Simulation summary

- YSeBr (space group #59): DD-r2SCANH with spin-orbit coupling calculated bandgap 3.86 eV
- NiGe2S2 (space group #14): r2SCAN net spin moment 0.00 μB per atom
- Hg3(SO4)S2 (space group #160): rev-vdW-DF2 calculated bandgap 2.16 eV
- RhCdSb (space group #216): PBEsol with the coupling to phonons Sommerfeld constant γ 7.38 mJ/(mol K²)
- silver iodide (AgI) (space group #187): r2SCAN+D4 crystallographic density Dx 5.26 g/cm3; vs expt.: AgI (iodargyrite, P63mc): density 5.69 g/cm³ (measured specific gravity)
- indium(I) bromide (InBr) (space group #225): a calculation of masses (PBEsol's bands fitted to HSE06's, without spin-orbit coupling) assured m*_DOS,e (HSE06) 0.78 m_0, HSE06 limited electron DOS mass 0.78 m_0
- Ca2HgF6 (space group #71), temperature: 300: Boltzmann equation in PET-MAD, on a structure that the potential relaxed and DFT didn't wave-like tunneling fraction of κL at 300 K from the Boltzmann transport equation with a machine learning potential 24 %, MLIP-BTE ratio of four-phonon to total scattering for heat-conducting modes at T = 300 K 11 %, MLIP-BTE mean free path Λ50 at 50% thermal conductivity accumulation at 300 K 6.5 nm
- L21 ScCu2Al: r2SCAN electrical resistivity of a square nanowire 8 nm wide at 300 K (r2SCAN) 22.3 μΩ-cm
- ZrNiP (space group Pnma): r2SCAN net spin moment 0.00 μB per atom
- LaRhH3 (space group #63): r2SCAN net spin moment 0.00 μB per atom
- W3OsB2 (space group #42): r2SCAN crystallographic density Dx 17.64 g/cm3, signed distance to the hull of all other phases (positive above) 64 meV per atom, atomisation energy per atom 7.61 eV/atom, density of states at the Fermi level 0.62 per eV per atom
- BiThTe (space group #129): rev-vdW-DF2 crystallographic density Dx 10.12 g/cm3, signed distance to the hull of all other phases (positive above) -32 meV per atom, density of states at the Fermi level 0.52 per eV per atom
- brucite magnesium hydroxide (space group #164): r2SCAN+rVV10 crystallographic density Dx 2.48 g/cm3, signed distance to the hull of all other phases (positive above) -20 meV per atom; vs expt.: density 2.36 g/cm³ (brucite)
- A15 triniobium aluminide (space group #223): r2SCAN net spin moment 0.00 μB per atom
- Rh2AgSn (space group #225): PBEsol logarithmically averaged phonon energy ħω_log 12.1 meV, λ × mean-squared phonon energy 25 meV²
- Na2Ca3AuSb3 (space group #38): a calculation of effective masses (r2SCAN on HSE06's structure, without spin-orbit coupling) average hole effective mass 0.37 m_0, conduction-band density of states effective mass 0.69 m_0, minimum directional electron effective mass 0.17 m_0, heaviest principal electron mass 2.78 m_0, CB to CB+1 separation ΔE at the CBM k-point 1.16 eV, DOS effective mass md* for holes 0.51 m_0